First-principles data

| Compound | Symmetry | Case | Functional | Result |
|---|---|---|---|---|
| Pb4CdS2Se3 | Cm | - | GAM | orientationally averaged effective hole mass (harmonic average) 0.250 m₀ |
| Ba2Al3GaSe8 | Pm | - | LDA | orientationally averaged effective hole mass (harmonic average) 0.812 m₀ |
| AsSeCl | P63mc | - | r²SCAN+D4 | orientationally averaged effective hole mass (harmonic average) 0.853 m₀ |
| HfPt2S6 | R-3 | - | LDA | orientationally averaged effective hole mass (harmonic average) 1.039 m₀ |
| BeHg2PbS4 | P-42m | - | SCAN | orientationally averaged effective hole mass (harmonic average) 0.612 m₀; median optical transition energy 4.462 eV |
| Mg6SeS5 | Pm | - | r²SCAN+rVV10 | orientationally averaged effective hole mass (harmonic average) 0.864 m₀ |
| Hf2SnS6 | P-31m | 2D sheet, 2 layers | optB88-vdW | orientationally averaged effective hole mass (harmonic average) 0.304 m₀ |
| Al3In5O12 | Imm2 | - | r²SCAN+D3(BJ) | orientationally averaged effective hole mass (harmonic average) 2.132 m₀ |
| Ca2SnS2O2 | Pbam | - | r2SCAN | orientationally averaged effective hole mass (harmonic average) 1.225 m₀ |
| GdCuO2 | R-3m | - | PBEsol | orientationally averaged effective hole mass (harmonic average) 1.240 m₀; Hill shear modulus 31.59 GPa; polycrystalline Young's modulus (Hill) 87.29 GPa; C11 179.0 GPa; C12 69.77 GPa; C13 93.38 GPa |
| Cd3SSeTe | Cc | - | EV93 | orientationally averaged effective hole mass (harmonic average) 0.364 m₀ |
| Zn2GeSiAs4 | I-4 | - | PBEsol+D3(BJ) | orientationally averaged effective hole mass (harmonic average) 0.139 m₀ |